tetragonal InAuPd (space group I4mm, tetragonal), uniaxially strained by -1.5% along [001] by LDA → density of states within about 0.2 eV of the Fermi level 0.363 states/eV per atom, mean Fermi velocity 10.34 10⁵ m/s
triclinic C₂ClNO (space group P-1, triclinic), under 1.5 GPa pressure by MGGAC (remark: doubtful) → hole mass (harmonic mean over directions) 4.439 m_e
SrCu6F8 (space group R-3), +1.5% biaxial strain in the (0001) plane by r2SCAN → electron effective mass 1.06 m_e
hexagonal GaNbZrC (space group P-6m2, hexagonal), P-6m2 atomic arrangement with 33% mixed pairs by HSE06 → theoretical band gap 0.0 eV
hexagonal MgBaSi (space group P6₃/mmc, hexagonal) by r2SCAN → formation energy -0.4 eV/atom
tetragonal AlAg₂Ti (space group P4/mmm, tetragonal), same cell size and shape as TiCu₂Al by HISS → theoretical band gap 0.0 eV
cubic Cu₇Co (space group Fm-3m, cubic) by PBEsol+DMFT (remark: not the ground state) → largest lasting moment of a d shell in the paramagnet 1.121 μB, largest instantaneous moment of a d shell 1.637 μB, mass enhancement of the quasiparticles 2.809
orthorhombic CClN (space group Pmmn, orthorhombic), under 1.5 GPa pressure by HSE06+D3 → electron effective mass 0.80 m_e